Simulation summary

With ωB97X-D3(BJ), we obtain for gaseous SeO⁻ (doublet, anion of: selenium monoxide) a net atomic charge of selenium in the Hirshfeld scheme of -0.50 e, a net atomic charge of oxygen in the Hirshfeld scheme of -0.50 e, a net Hirshfeld spin population at the Se site of 0.58 and a net Hirshfeld spin population at the O site of 0.42.
Calculations on an isolated pair of neutral Sc and Tl atoms (lowest electronic state found, spin-unrestricted) with scalar-relativistic CCSD(T) (remark: unlike r2SCAN's) yield an excess of α over β electrons at an interatomic distance of 1.2 Å of 2 and an excess of α over β electrons at an interatomic distance of 1.6 Å of 2.
Calculations on a freestanding Hf<sub>0.5</sub>Zr<sub>0.5</sub>O<sub>2</sub> membrane with (010) faces and 6 cation layers, derived from the monoclinic P21/c polymorph (alternating Hf and Zr planes, 1 H<sub>2</sub>O adsorbed per 27 Å² cell on each surface) with HSE06 on r²SCAN+rVV10 geometries (remark: the same calculation in r2SCAN+rVV10 missed its lab check) yield an E<sub>surf</sub> (mean of both faces, relative to the crystal and free H2O at 0 K) of 0.6 J/m² and a binding energy per adsorbed H<sub>2</sub>O relative to the pristine film (negative for favorable binding) of -1.189 eV.
Calculations on the etch step HCl(g) → Cl (on 1 Si) + H (on 1 N) (HCl splitting its H-Cl bond, starting over Si and N) on pristine β-Si<sub>3</sub>N<sub>4</sub>(10-10) (1.32 nm² supercell) with HSE06-D3(BJ)//r²SCAN+rVV10 (remark: not checked against measurements) yield an energy of adsorption before reaction (negative = favourable) of -0.69 eV.
Calculations on a Cl atom (bonded to 3 F) of intact adsorbed ClF3 on amorphous Al2O3 with 7.2 OH per nm² (coverage 0.90 per nm²) with r²SCAN ΔSCF on r²SCAN+rVV10 geometries (remark: not checked against measurements; one small patch, and a learned potential made the glass; the surface is metastable, as it has a lower form; at best metastable, as a reacted form is lower; functionals disagree widely) yield a Cl 2p3/2 initial-state shift vs. Cl bound to 3 F in ClF<sub>3</sub>(g) of -0.87 eV.
Calculations on an O atom (neighbours Zn at 1.88 Å (which has 4 O), Zn at 1.88 Å (3 O), In at 2.05 Å (5 O); 2.49 Å from the defect) at an O vacancy holding one H (charge +1; as H on metal; the missing O was bonded to 1 In, 1 Ga and 1 Zn; nearest metals Ga at 1.7 Å, Zn at 2.1 Å, In at 2.3 Å, Zn at 2.8 Å and Zn at 3.0 Å) in amorphous InGaZnO<sub>4</sub> (a-InGaZnO<sub>4</sub>) with LAK ΔSCF on r²SCAN geometries (remark: not checked against measurements; a learned potential made the glass; without the cell's charged background, about 0.2 eV higher per unit of positive charge) yield an O 1s XPS binding energy shift vs. the mean over O atoms in the defect-free film of -0.22 eV.
Calculations on tetragonal HfO<sub>2</sub> (P42/nmc) whose cation sites are 3.12% Y and 3.12% Sc and whose O sites are 1.56% vacant for charge compensation (cell and ions relaxed to zero stress, single Hf<sub>30</sub>YScO<sub>63</sub> SQS cell) with PBEsol (remark: not checked against measurements; the tetragonal cell is distorted, and is tetragonal only on average) yield a mean electronic dielectric constant of 5.08.
Calculations on the (F<sub>C</sub>–V<sub>C</sub>) defect complex in 4H-SiC (space group P6<sub>3</sub>mc) (4H polytype, charge 0, spin 1/2, on the quasi-cubic site of C and the quasi-cubic site of C, about C1 symmetry, nucleus: C with 4 Si at 1.86 to 1.89 Å, 4.57 Å from the atom with the most spin) with r²SCAN on HSE06 geometries (remark: in a test radical the isotropic part was over 25% off the all-electron value) yield a ¹³C isotropic hyperfine parameter a<sub>iso</sub> of 25.6 MHz and an axial component b of the carbon-13 hyperfine tensor (A∥ = a + 2b) of 0.81 MHz.
Calculations on the reaction Si-H* + SiMe3(NC4H8) → Si-SiMe3* + pyrrolidine (ligand exchange on a hydrogen-ended surface) on Si(100) (2×1) surface with two H per dimer, one on each dimer atom (surface cell area 1.18 nm²) with ωB97M-V//r²SCAN+rVV10 (remark: not checked against measurements) yield a ΔE<sub>ads</sub> before reaction (negative if bound) of -0.62 eV, an energy change on going from the separated reactants to the separated products of 0.16 eV, a product-complex energy relative to the separated reactants (products adsorbed, not yet desorbed) of -0.27 eV and a desorption energy of the gaseous product of 0.44 eV.
With RPBE on rescaled r²SCAN geometries, we obtain for a free-standing 0.41 nm thick (110) film of Ir (space group Fm-3m) (3 atomic layers, 300 K, current along [1-10]) (remark: not checked against measurements) a Sharvin conductance per unit width with E<sub>F</sub> shifted by -0.2 eV of 8.31 G₀/nm, a Sharvin conductance per unit width with E<sub>F</sub> shifted by -0.1 eV of 7.54 G₀/nm, a Sharvin conductance per unit width with E<sub>F</sub> shifted by +0.1 eV of 12.0 G₀/nm and a Sharvin conductance per unit width with E<sub>F</sub> shifted by +0.2 eV of 12.0 G₀/nm.
Calculations on an O atom (bonded to H and C; donating an H bond to F) of intact adsorbed acetylacetone (enol) on fluorinated monoclinic HfO2(-111), with 18.3 F per nm² (coverage 0.76 per nm²) with HSE06 ΔSCF on r²SCAN+rVV10 geometries (remark: not checked against measurements; the surface is metastable, as it has a lower form; a bond of the surface opens) yield a core-level O 1s binding-energy shift (relative to O bonded to H and C in gaseous Hacac) of 2.30 eV.
With r2SCAN, we obtain for bcc Mo Σ3(111)[1-10] STGB (interstitial N at the boundary) (0 K tensile test normal to the GB at fixed cross section, one N solute per 0.17 nm² of GB, bicrystal model with 30 sites, 4.5 Å smallest width and 14 Å GB spacing, elongation relative to the clean bicrystal, tension positive) a stress along the loading direction at 0% strain of -4.2 GPa, a stress along the loading direction at 3% strain of 7.7 GPa, a stress along the loading direction at 6% strain of 17.0 GPa, a stress along the loading direction at 9% strain of 24.0 GPa and a stress along the loading direction at 12% strain of 29.0 GPa.
With r²SCAN + Landauer transport, we obtain for the asymmetric 49.1° tilt grain boundary about [111], (0 1 -1)/(-4 5 -1) in fcc Rh (remark: this method missed its lab check; a form of nearly equal energy has another resistance) an ASR (area-specific resistance) of 0.410 fΩ m², a mean electron reflection probability for incidence from the (0 1 -1) grain of 48.4 %, a mean electron reflection probability for incidence from the (-4 5 -1) grain of 49.1 % and an area-normalized Landauer conductance of 1.189 ×10¹⁵ S/m².
Calculations on the reaction O-[C6H15Si]* + MoO2Cl2 → O-MoOCl2(O[C6H15Si])* at a full inhibitor layer of butyl(dimethylamino)dimethylsilane (bound by SiMe2(nBu)(NMe2) + H* → SiC6H15* + C2H7N; 2.1 per nm²), less one molecule per cell, on amorphous SiO<sub>2</sub> surface bearing 4.1 OH groups per nm² (A = 1.45 nm², P = 10 Pa) with transition-state theory on optB88-vdW//r²SCAN+rVV10 (remark: not checked against measurements; an unconfirmed saddle; one patch of a glass that a learned potential made; the slab has a lower form; with estimated vibrations) yield a log10 of the first-order rate constant for reaction of the adsorbed species, in s⁻¹, at 400 °C of 1.4.
With PBEsol ΔSCF on HSE06+D3(BJ) geometries, we obtain for an S atom (bonded to 1 O at 1.57 Å and 3 Mo at 2.36 to 2.38 Å; 1.6 Å from the defect's centre; 1.2 Å into the monolayer MoS2 from the interface) at an O dangling bond (backed by one Si) (charge +1; 0.3 Å into the amorphous SiO2 from the interface) in a stack of a-SiO<sub>2</sub>/1L-MoS<sub>2</sub> heterostructure (remark: atoms' shifts narrowly missed their lab check; one small model of the interface; atoms move off their sites) a core-level S 2p binding-energy shift (relative to the mean line inside the monolayer MoS2 without the defect) of 3.14 eV, an initial-state part of the S 2p shift (relative to the mean line inside the monolayer MoS2 without the defect) of 2.99 eV and a final-state (screening) part of the S 2p shift (relative to the mean line inside the monolayer MoS2 without the defect) of 0.15 eV.
Calculations on an O atom (bonded to 3 In and 1 Zn; to 2 In and 1 Zn without the defect; 3.42 Å from the defect) at an O vacancy holding one H (charge -1; as H on metal; the missing O was bonded to 2 In and 2 Zn; nearest metals Zn at 2.0 Å, Zn at 2.1 Å, In at 2.1 Å, In at 2.3 Å and In at 3.7 Å) in amorphous indium gallium zinc oxide with an atomic ratio of In:Ga:Zn = 5:1:6 with r2SCAN (remark: such values missed their lab check; a learned potential made the glass; metals trap two of the electrons, and in HSE06 such forms are almost never as stable as charge +1; includes a lasting rearrangement of the glass) yield an electric quadrupole coupling constant C_Q of the O-17 nucleus of 1.91 MHz and a quadrupolar asymmetry of 0.83.